formula; method; remark; result
the gas-phase reaction SiBrCl3 → SiBrCl2 + Cl; r2SCAN+rVV10//PBE0-D3(BJ); not checked against measurements; reaction enthalpy at 298 K 437.8 kJ/mol
Al(CH3)2Cl2* ⟶ Al(CH3)2Cl* + Cl* at the Al-terminated (110) facet of γ-phase TiAl; harmonic transition-state theory on optB88-vdW//rev-vdW-DF2; "the same calculation in rev-vdW-DF2 missed its lab check on barriers; no saddle was found on the path"; "log10 of the rate constant of the forward reaction in s⁻¹ at 200 °C 4.7; log10 of the rate constant of the forward reaction in s⁻¹ at 300 °C 5.9; log10 of the rate constant of the forward reaction in s⁻¹ at 400 °C 6.8; base-10 logarithm of the per-site reverse rate constant in s⁻¹ at 300 °C and unit coverages 7.4"